Calculated properties

## SrPdSi in P2₁3, hole transport
r²SCAN with spin–orbit coupling results
remark: The undoped crystal's own electrons and holes change the coefficient by 10 μV/K or more up to 10²¹ per cm³ at 300 K, up to 10²¹ at 600 K and up to 10²¹ at 900 K, and the second set's often at heavier doping and lower temperature too. Those values hang on the overlap, and on giving electrons and holes the same relaxation time. HSE06 gives these bands no gap
Seebeck coefficient at 300 K (doping 1e+18 per cm³): 9 μV/K
Seebeck coefficient at 300 K (doping 1e+19 per cm³): 9 μV/K
Seebeck coefficient at 300 K (doping 1e+20 per cm³): 9 μV/K
Seebeck coefficient at 300 K (doping 1e+21 per cm³): 10 μV/K

## half-Heusler ScNiSb in F4̄3m
DFT (r2SCAN) results
remark: signs depend on the cell's orientation
ions' part of the Pockels coefficient (r41): -0.74 pm/V

## Cd₄BeSe₅ in I4̄, hole transport
HSE06 with spin–orbit coupling results
Seebeck coefficient at 600 K (doping 1e+18 per cm³): 612 μV/K
Seebeck coefficient at 600 K (doping 1e+19 per cm³): 415 μV/K
Seebeck coefficient at 600 K (doping 1e+20 per cm³): 226 μV/K
Seebeck coefficient at 600 K (doping 1e+21 per cm³): 87 μV/K

## SrMgNiF₆ in P3̄1c, absolute temperature 300 K
r²SCAN+U results
lattice thermal conductivity within one 100 nm grain (a): 3.6 W/(m K)
lattice thermal conductivity within one 100 nm grain (b): 3.6 W/(m K)
lattice thermal conductivity within one 100 nm grain (c): 2.9 W/(m K)

## BaCa₂Y₆O₁₂ in P6̄
DFT (r2SCAN) results
static dielectric constant: 21.6

## MgAl₂Se₄ in R3̄m, hole transport
HSE06 with spin–orbit coupling results
Seebeck coefficient at 900 K (doping 1e+18 per cm³): 674 μV/K
Seebeck coefficient at 900 K (doping 1e+19 per cm³): 477 μV/K
Seebeck coefficient at 900 K (doping 1e+20 per cm³): 288 μV/K
Seebeck coefficient at 900 K (doping 1e+21 per cm³): 147 μV/K

## SnO in Cmce, holes
r²SCAN with spin–orbit coupling results
Seebeck coefficient at 300 K (doping 1e+18 per cm³): 546 μV/K
Seebeck coefficient at 300 K (doping 1e+19 per cm³): 351 μV/K
Seebeck coefficient at 300 K (doping 1e+20 per cm³): 175 μV/K
Seebeck coefficient at 300 K (doping 1e+21 per cm³): 62 μV/K

## Sc2CrVO6 in R3, at 300 K
r²SCAN+U results
lattice thermal conductivity (a): 15 W/(m K)
lattice thermal conductivity (b): 15 W/(m K)
lattice thermal conductivity (c): 13 W/(m K)

## CaBiO(PO₄) in P1̄, absolute temperature 300 K
DFT (r2SCAN) results
median free path (heat carriers): 25 nm
median speed (heat carriers): 2.4 km/s
median lifetime (heat carriers): 8.9 ps

## Ba₃Hf₂TiO₉ in P3̄m1
DFT (r2SCAN) results
vibrational free energy (50 K): 54 meV/atom
vibrational free energy (100 K): 52 meV/atom
vibrational free energy (200 K): 40 meV/atom
vibrational free energy (298 K): 19 meV/atom
vibrational free energy (600 K): -83 meV/atom
vibrational free energy (1000 K): -275 meV/atom

## skutterudite Sn₃Ir₂Se₃ in R3̄, absolute temperature 300 K
DFT (r2SCAN) results
lattice thermal conductivity: 7.5 W/(m K)
isotopically pure lattice thermal conductivity: 7.6 W/(m K)
lattice thermal conductivity in 100 nm grains: 3.0 W/(m K)
lattice thermal diffusivity: 4.4 mm²/s
isochoric heat capacity: 1.72 MJ/(m³ K)
heat capacity weighted anharmonic linewidth percent of frequency: 0.48

## MnTi2GeO6 in R3, at 300 K
r²SCAN+U results
lattice thermal conductivity: 2.0 W/(m K)
isotopically pure lattice thermal conductivity: 2.0 W/(m K)
lattice thermal conductivity in 100 nm grains: 1.8 W/(m K)
lattice thermal diffusivity: 0.70 mm²/s
isochoric heat capacity: 2.81 MJ/(m³ K)
heat capacity weighted anharmonic linewidth percent of frequency: 7.7

## RbAuTe in Pmma
r²SCAN+rVV10 results
isochoric specific heat at 298 K: 0.179 J/(g K)

## PtIn₆Ga₂O₈ in Fm3̄m, free carriers (electrons)
r²SCAN with spin–orbit coupling results
remark: The undoped crystal's own electrons and holes change the coefficient by 10 μV/K or more up to 10¹⁸ per cm³ at 900 K, and the second set's often at heavier doping and lower temperature too. Those values hang on the gap, and on giving electrons and holes the same relaxation time. r2SCAN usually makes a gap too narrow. HSE06 gives these bands a gap of 1.47 eV
Seebeck coefficient at 600 K (doping 1e+18 per cm³): -333 μV/K
Seebeck coefficient at 600 K (doping 1e+19 per cm³): -155 μV/K
Seebeck coefficient at 600 K (doping 1e+20 per cm³): -51 μV/K

## Ga₂Te₂S in Imm2, hole transport
HSE06 with spin–orbit coupling results
Seebeck coefficient at 300 K (doping 1e+18 per cm³): 433 μV/K
Seebeck coefficient at 300 K (doping 1e+19 per cm³): 250 μV/K
Seebeck coefficient at 300 K (doping 1e+20 per cm³): 128 μV/K
Seebeck coefficient at 300 K (doping 1e+21 per cm³): 53 μV/K

## Ca2Fe2O7 in Imma
r²SCAN+U results
rms displacement along one axis at 298 K (Ca): 0.097 Å
rms displacement along one axis at 298 K (Fe): 0.059 Å
rms displacement along one axis at 298 K (O): 0.081 Å

## Cu₂HgSiTe₂Se₂ in C2, free carriers (electrons)
r²SCAN with spin–orbit coupling results
remark: The undoped crystal's own electrons and holes change the coefficient by 10 μV/K or more up to 10¹⁸ per cm³ at 600 K and up to 10¹⁹ at 900 K, and the second set's often at heavier doping and lower temperature too. Those values hang on the gap, and on giving electrons and holes the same relaxation time. r2SCAN usually makes a gap too narrow. HSE06 gives these bands a gap of 0.76 eV
Seebeck coefficient at 600 K (doping 1e+18 per cm³): -210 μV/K
Seebeck coefficient at 600 K (doping 1e+19 per cm³): -212 μV/K
Seebeck coefficient at 600 K (doping 1e+20 per cm³): -106 μV/K

## MgGa₂Te₃Se in P1
DFT (r2SCAN) results
powder d: 51.8 pm/V
largest d with pump and harmonic polarised alike: 81.2 pm/V
Miller ratio: 0.204 pm/V

## claudetite (diarsenic trioxide), absolute temperature 300 K
r²SCAN+rVV10 results
lattice thermal conductivity (a): 3.2 W/(m K)
lattice thermal conductivity (b): 1.1 W/(m K)
lattice thermal conductivity (c): 2.4 W/(m K)

## Lu₂ZrO₅ in Cmcm, absolute temperature 300 K
DFT (r2SCAN) results
lattice thermal conductivity: 12 W/(m K)
isotopically pure lattice thermal conductivity: 12 W/(m K)
lattice thermal conductivity in 100 nm grains: 6.4 W/(m K)
lattice thermal diffusivity: 5.4 mm²/s
isochoric heat capacity: 2.19 MJ/(m³ K)
heat capacity weighted anharmonic linewidth percent of frequency: 1.7

## AgScW2O8 in C2/c, at 600 K
DFT (r2SCAN) results
cubic forces at classical thermal displacements percent of harmonic: 20
four phonon percent of heat carrying phonons scattering: 16
tunnelling percent of conductivity: 29

## ScCrN₂ in R3̄m
DFT (r2SCAN) results
rms displacement along one axis at 0 K (Sc): 0.037 Å
rms displacement along one axis at 0 K (Cr): 0.036 Å
rms displacement along one axis at 0 K (N): 0.049 Å

## ordered MgSe₀.₇₅S₀.₂₅ in R3m, free carriers (electrons)
HSE06 with spin–orbit coupling results
highest power factor over relaxation time (300 K): 1.9 ×10¹⁰ W/(m K² s)
highest power factor over relaxation time (600 K): 6.5 ×10¹⁰ W/(m K² s)
highest power factor over relaxation time (900 K): 17 ×10¹⁰ W/(m K² s)

## Ta₃S₄ in P6₃/m
DFT (r2SCAN) results
percent change of axes for 1 percent of volume (a): 0.49
percent change of axes for 1 percent of volume (c): 0.02